formula	space group	method	shear modulus [GPa]	E [GPa]
rhombohedral Sc2BiP	R-3m, no. 166	DFT (r2SCAN)	43	110
orthorhombic Cd4Te3Se	Pmm2, no. 25	r2SCAN+rVV10	14	37
rhombohedral Na3Pt7B2	R-3m, no. 166	DFT (r2SCAN)	56	148
hexagonal AuGe	P63/mmc, no. 194	DFT (r2SCAN)	20	55
tetragonal LiZnPS4	I-4, no. 82	DFT (r2SCAN)	17	43
Zn4OTe3	P-43m	DFT (r2SCAN)	23	62
Mg7Au2Sn	R-3m	DFT (r2SCAN)	8	23
CaTl3	Pm-3m	r2SCAN+rVV10	17	46
cubic MgMo2O4	Fd-3m, no. 227	r2SCAN+U	43	118
hexagonal ZrHSe	P-6m2, no. 187	r2SCAN+rVV10	55	143
orthorhombic PdCr2O6	Pnnm, no. 58	r2SCAN+U	87	224
LaY3Se6	P21/m	r2SCAN+rVV10	30	79
orthorhombic Sr3ZnAl4	Pmmn, no. 59	DFT (r2SCAN)	23	58
tetragonal Sc10Al4O3	I4/mmm, no. 139	DFT (r2SCAN)	40	106
orthorhombic VWNi6	Pmm2, no. 25	DFT (r2SCAN)	99	263
hexagonal Laves phase ReBe2	-	DFT (r2SCAN)	192	460